| formula | symmetry | method | formation energy [eV/atom] |
|---|---|---|---|
| VRhInO6 | P-1 | DFT (r2SCAN) | -1.8 |